SnAg2CsCl8 (P-1); r2SCAN+rVV10; avg. Bader vol. (Cs): 37.5 Å³; avg. Bader vol. (Ag): 19.4 Å³; avg. Bader vol. (Sn): 12.3 Å³; avg. Bader vol. (Cl): 29.7 Å³
MoNF3 (P-1); r2SCAN+rVV10; avg. Bader vol. (Mo): 9.6 Å³; avg. Bader vol. (N): 16.1 Å³; avg. Bader vol. (F): 15.3 Å³
Na2SrMgP2O8 (P2_1/c); r²SCAN; avg. Bader vol. (Na): 8.0 Å³; avg. Bader vol. (Sr): 16.3 Å³; avg. Bader vol. (Mg): 4.6 Å³; avg. Bader vol. (P): 2.7 Å³; avg. Bader vol. (O): 14.9 Å³
Fe5Ni6Zn (Immm); r²SCAN; avg. Bader vol. (Fe): 10.7 Å³; avg. Bader vol. (Ni): 11.8 Å³; avg. Bader vol. (Zn): 11.0 Å³
Cd2CaP2 (P-3m1); r²SCAN; avg. Bader vol. (Ca): 14.0 Å³; avg. Bader vol. (Cd): 20.2 Å³; avg. Bader vol. (P): 28.8 Å³
ScMg2CBi (P4/mmm); r²SCAN; avg. Bader vol. (Sc): 11.4 Å³; avg. Bader vol. (Mg): 6.1 Å³; avg. Bader vol. (C): 23.6 Å³; avg. Bader vol. (Bi): 44.2 Å³
AuCuF5 (P-1); r²SCAN; avg. Bader vol. (Cu): 8.5 Å³; avg. Bader vol. (Au): 18.5 Å³; avg. Bader vol. (F): 13.7 Å³
SnCoHf (P-62m); r²SCAN; avg. Bader vol. (Hf): 14.6 Å³; avg. Bader vol. (Co): 16.5 Å³; avg. Bader vol. (Sn): 20.5 Å³